| Formula | Symmetry | Case | Method | Remark | Result |
|---|---|---|---|---|---|
| hexagonal Ni₃Hf₄ | No. 191 | keeping the Ta₄Ni₃ lattice | LDA | - | density of states within about 0.2 eV of the Fermi level 0.613 states/eV per atom |
| cubic In₂Sc₆N | No. 225 | +3% (111) biaxial strain, out-of-plane dimension fixed | r2SCAN | - | density of states within about 0.2 eV of the Fermi level 1.024 states/eV per atom; energy relative to the unstrained cell 21.00 meV/atom; mean in-plane stress, positive in tension 5.292 GPa |
| NbMo4Co | F-43m | - | GAM | not the ground state | density of states within about 0.2 eV of the Fermi level 1.353 states/eV per atom; spin polarisation near the Fermi level -47.77 %; largest spin moment on one atom 2.199 μB |
| tetragonal GaCuNi₂ | No. 123 | - | mBEEF | - | density of states within about 0.2 eV of the Fermi level 0.302 states/eV per atom |
| monoclinic Cr₂CoSe₄ | No. 12 | (001) in-plane biaxial strain of +1.5% | HSE06 | - | density of states within about 0.2 eV of the Fermi level 0.208 states/eV per atom; spin polarisation near the Fermi level 82.59 %; largest spin moment on one atom 3.149 μB |
| orthorhombic Mo₄W₃ | No. 42 | at 6 GPa | PBEsol | - | density of states within about 0.2 eV of the Fermi level 0.573 states/eV per atom |
| Ta7Mo | I4/mmm | +1.5% biaxial strain in the (001) plane | WC | - | density of states within about 0.2 eV of the Fermi level 1.196 states/eV per atom |
| tetragonal MnLi₄Te₄ | No. 121 | - | LDA | - | density of states within about 0.2 eV of the Fermi level 0.411 states/eV per atom; spin polarisation near the Fermi level 99.45 %; largest spin moment on one atom 3.202 μB |
| cubic AlPt₇ | No. 225 | - | WC | doubtful | density of states within about 0.2 eV of the Fermi level 1.091 states/eV per atom |
| TaNi2B4 | Immm | at 3 GPa | r²SCAN+rVV10 | - | density of states within about 0.2 eV of the Fermi level 0.365 states/eV per atom |
| cubic CoRu₇ | No. 225 | - | WC | - | density of states within about 0.2 eV of the Fermi level 1.069 states/eV per atom |
| Dy2BiO2 | I4/mmm | at 10 GPa | WC | - | density of states within about 0.2 eV of the Fermi level 5.179 states/eV per atom; spin polarisation near the Fermi level -97.73 %; largest spin moment on one atom 4.837 μB |
| orthorhombic AlZn₂Ba | No. 63 | - | r2SCAN | - | density of states within about 0.2 eV of the Fermi level 0.469 states/eV per atom |
| WAl8 | I4/mmm | - | LDA | - | density of states within about 0.2 eV of the Fermi level 0.482 states/eV per atom |
| tetragonal Cu₂Pd₃W | No. 123 | - | PBEsol | - | density of states within about 0.2 eV of the Fermi level 0.575 states/eV per atom |
| orthorhombic Pt₂Mg₄YSr | No. 38 | - | mBEEF | - | density of states within about 0.2 eV of the Fermi level 0.568 states/eV per atom |